Calculated properties

Within RPA+ on HSE06's orbitals, Ti(i) diffusion in bulk 2H-molybdenum disulfide (doubly positive, unpaired electrons: 2) (remark: r2SCAN's barrier changed by -0.16 eV from the smaller supercell to the larger, so it may not be converged in the cell's size; The program warned of gap_may_close; this method missed its lab check) is found to have a migration barrier (within the (0 0 1) plane) of 1.17 eV.
Within DFT-HSE06, Au migration by the interstitial mechanism in ZnSe (space group F-43m) (zinc-blende, charge +1) is found to have a migration barrier (in all three dimensions) of 0.26 eV.
Within DFT-r2SCAN, F migration by the interstitial mechanism in WSe2 (bulk 2H, charge -1) (remark: r2SCAN's barrier changed by -0.10 eV from the smaller supercell to the larger, so it may not be converged in the cell's size; this method missed its lab check) is found to have a migration barrier (within the (0 0 1) plane) of 1.36 eV.
Aluminum diffusion via vacancies in θ-copper dialuminide (path: the easiest) was studied in r2SCAN on a learned potential's paths, where its migration barrier equals 0.60 eV.
Within DFT-HSE06, Mo(i) diffusion in wurtzite gallium nitride (doubly positive, unpaired electrons: 2) (remark: this method missed its lab check) is found to have a migration barrier (within the (0 0 1) plane) of 1.47 eV.
Ru(i) diffusion in polar orthorhombic hafnium oxide (doubly positive) was studied in RPA+ on HSE06's orbitals (remark: this method missed its lab check), where its migration barrier (along [0 0 1]) equals 3.68 eV.
Mo(i) diffusion in zinc-blende ZnTe (net charge 0) was studied in DFT-HSE06 (remark: The search reached its limit of time before it had tried every likely hop, so a lower path is likelier than usual; At the highest saddle the closed shell isn't the lowest electronic state; If the spin changes on the way, to 4 unpaired electrons, the barrier in r2SCAN could be as low as 0.58 eV; If the spin changes on the way, to 4 unpaired electrons, the barrier in HSE06 could be as low as 0.59 eV; If the spin changes on the way, to 2 unpaired electrons, the barrier in r2SCAN in the smaller cell could be as low as 1.16 eV), where its migration barrier (in all three dimensions) equals 2.03 eV.
H(i) diffusion in hexagonal boron nitride (singly positive) was studied in CCSD(T) embedded in RPA+ (remark: this method missed its lab check), where its migration barrier (within the (0 0 1) plane) equals 0.85 eV.
Within r2SCAN on a learned potential's paths, indium diffusion via vacancies in epsilon-indium sulfide (ion charge: 3, path: the easiest) is found to have a migration barrier of 1.16 eV.
Se(i) diffusion in rhombohedral ordered Cd0.2Zn0.8Se (space group R3m) (path: the easiest) was studied in r2SCAN on a learned potential's paths, where its migration barrier equals 0.23 eV.
Within DFT-HSE06, Pd(i) diffusion in diamond-cubic carbon (net charge 0) is found to have a migration barrier (in all three dimensions) of 3.88 eV.
C migration by the vacancy mechanism in AlN (wurtzite, on N's site, paired with a vacancy of N, charge +2) was studied in DFT-r2SCAN (remark: this method missed its lab check), where its migration barrier (within the (0 0 1) plane) equals 3.42 eV.
Within DFT-HSE06, Ag(i) diffusion in orthorhombic disilicon dinitride oxide (net charge 0, unpaired electrons: 1) (remark: this method missed its lab check) is found to have a migration barrier (along [0 0 1]) of 0.48 eV.
He(i) diffusion in anatase titanium dioxide (net charge 0) was studied in DFT-HSE06 (remark: this method missed its lab check), where its migration barrier (in all three dimensions) equals 0.18 eV.
Within DFT-HSE06, Au(i) diffusion in rutile tin dioxide (singly positive) is found to have a migration barrier (along [0 0 1]) of 0.18 eV.
Within DFT-HSE06, B migration by the interstitial mechanism in Si3N4 (β-phase, charge -1) (remark: this method missed its lab check) is found to have a migration barrier (along [0 0 1]) of 0.84 eV.